DFT results

| Crystal | Symmetry | Theory | Remark | Longitudinal optical phonon frequency at the Γ point [1/cm] | measured |
|---|---|---|---|---|---|
| tetragonal BiOI | P4/nmm, tetragonal | r2SCAN+rVV10 | the highest of several in any direction | 497 | - |
| rutile SnO2 | P42/mnm | PBE+D3 | the highest of several in any direction | 703 | - |
| tetragonal CuKF3 | I4/mcm, tetragonal | PBE0 | the highest of several in any direction | 547 | - |
| chalcostibite CuSbS2 | - | r2SCAN+D3 | the highest of several in any direction | 351 | - |
| BaMnO3 | P63mc | DFT (PBEsol) | the highest of several in any direction | 678 | - |
| wurtzite CdSe | - | HSEsol | the highest of several in any direction | 210 | zone-centre LO phonon = 210 cm⁻¹ |
| zircon-type TbPO4 | - | PBE0 | the highest of several in any direction | 1200 | - |
| monoclinic WNiO4 | - | r2SCAN+D3 | the highest of several in any direction; with HSE06's ε∞ | 901 | - |